Simulation summary

[r²SCAN] monoclinic Sc8Hf2Zr in No. 12: N(EF) = 1.13 per eV per atom
[r²SCAN] tetragonal Cs2PdF4 in No. 123: E_hull = 0.0 meV/atom, cohesive energy (E_coh) = 3.67 eV/atom, D_calc = 4.33 g cm⁻³
[r2SCAN+U] monoclinic NH4VP2O7 in No. 14: hole eff. mass (b direction) = 24 m_e, valence-band hole effective mass at an angle of 4° to the reciprocal axis c* = 34 m_e
[r²SCAN] tetragonal LaRhPtGa2 in No. 129: ħω_p (intraband, unscreened) = 3.89 eV, lowest bare plasma energy over all polarisations = 2.76 eV, lowest plasmon excitation energy = 13.58 eV, localised surface plasmon Q factor (−ε1/ε2) for 633 nm light = 0.15, αs (opaque sample) = 40 %, fraction of daylight transmitted by a 10-nm-thick film = 28 %
[r²SCAN] rhombohedral Ca3Ni2Zn7 in No. 166: worst-axis ρ0λ = 17.9 ×10⁻¹⁶ Ω m²
[r2SCAN+U] cubic Ba2MnPuO6 in No. 225: E_hull = 25 meV/atom, D_calc = 7.83 g cm⁻³
[r2SCAN+U] hexagonal lanthanum manganite in No. 194: abs. cross section per particle volume (small sphere in water, 400–700 nm) = 5.4 μm²/μm³, abs. cross section per particle volume (small sphere in water, 700–1350 nm) = 3.8 μm²/μm³
[r²SCAN] orthorhombic NbVB3 in No. 63: elastic shear modulus = 232 GPa, Young's modulus = 550 GPa, Poisson coefficient = 0.19, D_calc = 6.38 g cm⁻³, inverse volume compressibility = 292 GPa, elastic anisotropy (universal index) = 0.11
[r²SCAN] rhombohedral CsRbTc2O8 in No. 166: 5p-projected electron count per Cs site in the occupied bands = 6.0, normalized first moment of the occupied Cs 5p projected density of states about the VBM = -5.15 eV, 4p-projected electron count per Rb site in the occupied bands = 6.0, normalized first moment of the occupied Rb 4p projected density of states about the VBM = -7.47 eV, 4d-projected electron count per Tc site in the occupied bands = 4.2, normalized first moment of the occupied Tc 4d projected density of states about the VBM = -3.81 eV
[r²SCAN] Y4RhAu3 in P4/mmm: ε2^inter(3 eV) = 7.6, ε2^inter(5 eV) = 8.0
[r²SCAN] Ba3(CO3)Cl4 in Pnma: elastic shear modulus = 15.9 GPa, Young's modulus = 41.4 GPa, Poisson coefficient = 0.30, D_calc = 4.07 g cm⁻³, inverse volume compressibility = 33.9 GPa, elastic anisotropy (universal index) = 0.42
[r²SCAN] orthorhombic La2Pd4Sn3 in No. 64: bandwidth of hyperbolic dispersion = 0.00 eV, absorptive part ε2 of the interband dielectric function averaged from 800 to 2500 nm = 39
[r²SCAN] monoclinic LiBa3IrO6 in No. 15: magnetic moment per atom = 0.0 μB per atom
[r²SCAN] hexagonal ScMg3 in No. 194: 3d-projected electron count per Sc site in the occupied bands = 2.3, occupied Sc 3d band center relative to the Fermi level = -0.91 eV
[r²SCAN] tetragonal TiTcGa in No. 107: 3d-projected electron count per Ti site in the occupied bands = 2.8, normalized first moment of the occupied Ti 3d projected density of states about the VBM = -2.01 eV, 4d-projected electron count per Tc site in the occupied bands = 6.3, normalized first moment of the occupied Tc 4d projected density of states about the VBM = -2.13 eV, 4s-projected electron count per Ga site in the occupied bands = 1.1, normalized first moment of the occupied Ga 4s projected density of states about the VBM = -7.17 eV
[r²SCAN] orthorhombic Sc4SnCSb in No. 63: N(EF) = 0.71 per eV per atom
[r2SCAN+rVV10] NH4InCl4 in I41/a: bulk elastic modulus = 17 GPa
[r²SCAN] tetragonal CrFe2Ir9 in No. 123, 193Ir Mössbauer resonance: mean IS (vs. metallic Ir) = 0.47 mm/s
[r2SCAN+U] monoclinic CaLaCuFeO6 in No. 7: elastic modulus c11 = 280 GPa, elastic modulus c12 = 120 GPa, elastic modulus c13 = 123 GPa, elastic modulus c22 = 243 GPa, elastic modulus c23 = 97.6 GPa, elastic modulus c33 = 285 GPa
[r²SCAN] tetragonal SrMg2InGa in No. 107: average atomic basin volume of strontium from Bader analysis = 21.7 Å3, average atomic basin volume of magnesium from Bader analysis = 9.4 Å3, average atomic basin volume of indium from Bader analysis = 46.9 Å3, average atomic basin volume of gallium from Bader analysis = 42.7 Å3
[r²SCAN] monoclinic PdAu2Sn2Sb2 in No. 12: formation energy = -0.2 eV/atom
[r²SCAN] orthorhombic Pt2CuZn8 in No. 71: worst-axis ρ0λ = 13.5 ×10⁻¹⁶ Ω m²
[r²SCAN] CaAg4In4 in I4/m: electric field gradient Vzz at Ca = -2.17 ×10²¹ V/m², η of the EFG at Ca = 0.00, magnitude of the Ca quadrupole coupling constant = 2.14 MHz, highest ν_NQR(Ca) = 0.459 MHz, electric field gradient Vzz at Ag = -4.20 ×10²¹ V/m², η of the EFG at Ag = 0.05
[r2SCAN+U] orthorhombic Tl3NpI8 in No. 21: mean Bader effective charge QB of Tl = 0.63 e, mean Bader effective charge QB of Np = 1.94 e, mean Bader effective charge QB of I = -0.48 e
[r²SCAN] monoclinic Pt19Ge12 in No. 5: worst-axis ρ0λ = 41.3 ×10⁻¹⁶ Ω m²
[r²SCAN] tetragonal Zr2Co2Ir2ZnIn in No. 115: Fermi-level DOS including spin-orbit effects = 0.29 per eV per atom
[r²SCAN] Ba2BiTaO6 in C2/m: elastic modulus c44 = 28.5 GPa, elastic modulus c55 = 68.7 GPa, elastic modulus c66 = 30.4 GPa, elastic modulus c15 = 7.7 GPa, elastic modulus c25 = -15.9 GPa, elastic modulus c35 = -11.6 GPa
[r2SCAN+rVV10 shifted to the HSE06 gap] monoclinic C9H8MgN2O6 in No. 9: photon energy hν at the 1 per micron onset of direct absorption = 4.53 eV, calculated absorption onset energy minus bandgap = 0.03 eV, photon energy hν at the 10 per micron onset of direct absorption = 4.58 eV, 589 nm absorption coefficient due to k-conserving transitions = 0.00 per μm, ideal solar cell efficiency for a 0.5 μm thick absorber with direct absorption only = 0.0 %
[r²SCAN] monoclinic La2AgAl2 in No. 12: elastic modulus c11 = 76.8 GPa, elastic modulus c12 = 44.1 GPa, elastic modulus c13 = 32.2 GPa, elastic modulus c22 = 102 GPa, elastic modulus c23 = 32.2 GPa, elastic modulus c33 = 73.9 GPa
[r²SCAN] tetragonal HoMn12 in No. 119: maximum atomic-sphere spin moment excluding 4f moments = 3.78 μB, energy of the lowest competing magnetic order relative to the lowest altermagnetic order = -21 meV per magnetic atom
[r2SCAN with spin–orbit coupling] Bi2HgF12 in P-1: spin splitting ΔEVB = 0.00 meV, valence-band spin-splitting constant = 0.00 eV Å, CB spin splitting = 0.00 meV, conduction-band spin-splitting constant α = 0.00 eV Å
[HSE06] monoclinic BiTeS in No. 12: calculated minimum direct band gap = 0.90 eV, calculated Eg^SOC = 0.00 eV